Calculated properties

a shorted capacitor of wurtzite AlN (0001) between Ta-ended TaC(111) electrodes, 8 cation planes thick, rock-salt TaC strained to fit the film, abrupt single-domain model / PBEsol with a finer k-mesh on r2SCAN+rVV10 geometries (remark: the same calculation in HSE06 missed its lab check) / Φn (P pointing away from the interface) 2.23 eV / electron injection barrier at the electrode to which the polarization points 1.45 eV / depth of the valence-band maximum below the electrode Fermi level (P away from the interface) 1.97 eV / depth of the valence-band maximum below the electrode Fermi level (P toward the interface) 2.75 eV
W(NtBu)2(NMe2)2 adsorbed on TiN(111), with a full layer of O in the places of the next N, coverage 0.68 per nm², intact / rev-vdW-DF2 (remark: not checked against measurements; an idealized termination; a bond of the surface opens) / adsorption energy E_ads (negative = exothermic) -1.57 eV
WSi2 (tungsten disilicide) (I4/mmm, No. 139), solute Na atoms, rich limits set by the pure elements or spontaneous vacancies, ignoring other compounds / r2SCAN (remark: not checked against measurements; may not be converged with the cell's size; this route is in doubt) / activation energy for interstitial diffusion at equilibrium under W-rich conditions, referenced to the most stable site 7.49 eV / activation energy for interstitial diffusion at equilibrium under Si-rich conditions, referenced to the most stable site 7.03 eV
Si(100)-(2×1), with one NH2 and one H on each dimer, and every NH2 on the same side of the row, recoil ejection of NH2 from the surface, kick along the outward normal to the group NH2 as a whole, which has 1 N-Si bond to the surface and whose N lies 0.61 Å below the highest atom, 1.18 nm² cell at 0 K, one trajectory after a recoil of 4.814 eV / r2SCAN molecular dynamics / Δz(NH2, t = 7.41 fs) 0.53 Å / Δz(NH2, t = 16.19 fs) 1.02 Å / Δz(NH2, t = 28.19 fs) 1.50 Å / Δz(NH2, t = 46.19 fs) 2.04 Å
nitrided SiO2 on Si0.75Ge0.25(110) strained to Si, mean line of the regular Si atoms inside the amorphous SiO2 in a stack / r2SCAN ΔSCF on HSE06 geometries (remark: one small model of the interface; the frozen core made Si's shifts 12% too large in test molecules; includes this model's interface dipole) / Si 2p binding energy shift relative to the average inside the Si0.75Ge0.25 layer 4.04 eV
non-crystalline InGaZnO4 formed by cooling at 3 kelvin per picosecond, O atom (bonded to 1 In, 1 Ga and 1 Zn; 2.96 Å from the defect) at interstitial H (charge +1; as a hydroxyl; nearest metals Zn at 2.4 Å, In at 2.6 Å, In at 2.7 Å, In at 2.8 Å and In at 2.8 Å) / LAK on r2SCAN geometries (remark: such values missed their lab check; a learned potential made the glass) / ¹⁷O quadrupolar coupling constant C_Q 5.02 MHz
1,2,4-triazole adsorbed on α-cristobalite SiO2(101) with 4.9 single silanols per nm², coverage 0.61 per nm², intact / HSE06-D3//r2SCAN+rVV10 (remark: the same calculation in r2SCAN+rVV10 missed its lab check) / adsorption energy E_ads (negative = exothermic) -1.21 eV
(111) surface of iridium with 25% of its fcc hollows occupied by oxygen in a 2×2 superstructure, C atom (bonded to 3 H and N; C-N 1.38 Å) of intact adsorbed SiMe3(NMe2), coverage 0.98 per nm² / RPBE ΔSCF on r2SCAN+rVV10 geometries (remark: not checked against measurements; at best metastable, as a reacted form is lower) / C 1s core-level shift vs. C bound to 3 H and N in gas-phase DMATMS after adding the work function of the adsorbate-free surface -0.91 eV
baddeleyite (zirconium dioxide), oxygen–zirconium divacancy, charge -1, spin 1/2, on the O site with 3 Zr at a mean 2.09 Å, about C1 symmetry, nucleus: Zr with 7 O at 2.04 to 2.28 Å, 4.55 Å from the atom with the most spin / r2SCAN on HSE06 geometries (remark: this charge is never the stable one) / ⁹¹Zr nuclear quadrupole coupling constant (NQCC) -23.6 MHz / local spin population from Voronoi analysis 0.000 electrons
an interstitial N2 molecule in amorphous In-Zn oxide (In:Zn = 1:5), mean over sites beside voids, Fermi level at the conduction band minimum, against N2 gas / r2SCAN (remark: a learned potential made the glass; not checked against measurements; without dispersion) / defect formation energy, q = 0 1.48 eV
CuAl2 (copper dialuminide) (I4/mcm, No. 140), one Cl atom captured by the Al monovacancy, Cl next to 4 Al and 2 Cu, including the vacancy's formation, Cl taken from HCl with release of H2, removed Al referred to the pure element / r2SCAN+rVV10 on rescaled r2SCAN geometries (remark: not checked against measurements) / heat of solution without zero-point correction 1.89 eV / impurity solution energy after r2SCAN zero-point correction 1.88 eV
polar orthorhombic (Pca21) ZrO2 with uncompensated vacancies on 6.25% of the O sites, stress-free, Zr32O60 cell, uniform polarization reversal through the tetragonal structure / r2SCAN+rVV10 (remark: not checked against measurements) / energy of the switched state relative to the initial state, with the dopant sites unchanged 0.3 meV per formula unit / Ps along c (ΔP/2) 57.8 μC/cm2
isolated Cu atom adsorbed on Mo(110) covered by two pseudomorphic Ag overlayers / transition-state theory on r2SCAN+rVV10 (remark: not checked against measurements; a lower route may have been missed; the added element's arrangement is assumed; the prefactor is assumed, and may be tenfold off) / single-path rate of place exchange between adatom and surface atom at 25 °C 0.83 s⁻¹ / single-path rate of place exchange between adatom and surface atom at 100 °C 280 s⁻¹ / single-path rate of place exchange between adatom and surface atom at 250 °C 210000 s⁻¹ / single-path rate of place exchange between adatom and surface atom at 400 °C 8.3e+06 s⁻¹
zinc- and hafnium-codoped wurtzite AlN, with 8.33% and 8.33% of cation sites occupied, respectively, (0001) film at -3% biaxial strain, one quasi-random Al40Zn4Hf4N48 cell / r2SCAN+rVV10 / mean atomic charge of Al from Bader analysis 2.50 e / mean atomic charge of Zn from Bader analysis 1.09 e / mean atomic charge of Hf from Bader analysis 2.30 e / mean atomic charge of N from Bader analysis -2.37 e
clean (110)-oriented NiAl surface, I atom (bonded to Ni and Al of the surface) of reacted SiI4 (split into Si (on Al and Ni) and 4 × I (on Al and Ni)), coverage 1.08 per nm² / RPBE ΔSCF on r2SCAN+rVV10 geometries (remark: not checked against measurements; other products may be lower) / chemical shift of the iodine 3d5/2 binding energy relative to iodine bonded to silicon in SiI4 vapour, corrected by adding the work function of the adsorbate-free surface -2.49 eV
amorphous Si3N4 with 4.3 NH2 and 4.3 NH per 100 Å² of surface, reaction N-H* + HfCl4 → N-HfCl3* + HCl at a full inhibitor layer of HCOOH (bound by HCOOH + NH2* → CHO2* + NH3; 4.3 per nm²), 1.16 nm² cell, gas at 10 Pa / transition-state theory on optB88-vdW//r2SCAN+rVV10 (remark: not checked against measurements; its edge-sharing tetrahedra may be unusually reactive; one patch of a glass that a learned potential made; the slab has a lower form; with estimated vibrations) / lg(r_net / s⁻¹) per site, competing pathways excluded, T = 150 °C -7.2 / lg(r_net / s⁻¹) per site, competing pathways excluded, T = 250 °C -3.3 / lg(r_net / s⁻¹) per site, competing pathways excluded, T = 350 °C -1.1
an antiparallel bilayer of HfSe2 sliding from AbC AcB to AbC BaC stacking, under a vertical pressure of 2 GPa, sites lettered from the bottom, anions in capitals / r2SCAN+rVV10 (remark: this method missed its lab check) / shear domain wall width (Frenkel-Kontorova model) 3.37 nm
gaseous Ti(NCO)(OMe)3⁻, doublet, anion of: (isocyanato)trimethoxotitanium / ωB97X-D3(BJ) / distance between Ti and N 2.064 Å / shortest Ti–O bond length (central atom to ligand) 1.881 Å / longest Ti–O distance from the central atom to a ligand 1.909 Å / min ∠N-Ti-O 103 deg / ∠(N–Ti–O)_max 108 deg / θ_min(O–Ti–O) 108 deg
hexagonal boron nitride, Si on the N site / HSE06 / r_min(Si–N), charge state q = +3 1.91 Å / Si off-site displacement, q = +3 1.12 Å / r_min(Si–B), charge state q = +1 1.89 Å / Si off-site displacement, q = +1 1.28 Å / r_min(Si–B), charge state q = 0 1.88 Å / Si off-site displacement, q = 0 1.13 Å
hydrogenated amorphous silicon nitride (SiN:H) with 20% H (modelled as Si44N62H26), reaction Si-N + NH3 → Si-NH2 + H-N of one molecule with one Si-N bond, at one 1.78 Å bond picked for a low transition state, with the attacked Si bonded to 1 H and 3 N, and the leaving N to 3 Si at angles of 107° and 120° to the bond / transition-state theory on r2SCAN+rVV10 (remark: not checked against measurements; the glass is a bond-switching model; may be several orders of magnitude too high; rough, as the saddle's unstable mode wasn't resolved; no tunnelling or back reaction) / log₁₀ k (k in s⁻¹, from the reactant complex, 25 °C) 11.0 / log10 per-bond rate (s⁻¹, equilibrated with 1 bar of gas, 25 °C) -3.5
dissociative attachment of a free electron to YBr3 (gas phase, products YBr2⁻ and Br) / r2SCAN-D4//ωB97X-D3(BJ) (remark: not checked against measurements) / thermochemical onset at 0 K 3.42 eV
substitutional F on the Se site in freestanding InSe monolayer / r2SCAN+rVV10 (remark: a lower bound, as the guest's own compounds aren't counted; not checked against measurements) / defect formation energy in the neutral charge state, In-rich limit, F2 gas as the F reservoir -2.38 eV / defect formation energy in the neutral charge state, Se-rich limit, F2 gas as the F reservoir -1.18 eV
free-standing HfO2 slab (parent phase: monoclinic P21/c, orientation: (010), cation layers: 6), with 1 × (O replaced by 2 F) on each face per 26 Å² cell / r2SCAN+rVV10 (remark: not checked against measurements) / mean Bader charge of the cations in cation layer 1, counted inward from the surface and averaged over the two faces 2.67 e / mean Bader charge of the cations in cation layer 2, counted inward from the surface and averaged over the two faces 2.65 e / mean Bader charge of the cations in cation layer 3, counted inward from the surface and averaged over the two faces 2.65 e
amorphous In-Ga oxide (In:Ga = 1:1), O atom (neighbours Ga at 1.89 Å (which has 4 O), Ga at 1.91 Å (4 O), In at 2.40 Å (5 O)), defect-free, quenched sample 1, rearranged to a lower form, 1 eV broadening, energy scale calibrated to ZnO's measured peak / LAK with a full core hole on r2SCAN geometries (remark: such values missed their lab check; a learned potential made the glass) / O K-edge XANES onset energy at σ = 0.25 Mb 532.11 eV / center of mass of the O K-edge XAS spectrum between 528 and 548 eV 538.46 eV / location of the 1st of 3 maxima in the O K-edge absorption cross-section 533.7 eV / O K-edge absorption peak energy (2nd of 3 peaks) 536.9 eV / photon energy at the 3rd of 3 O K-edge absorption maxima 539.3 eV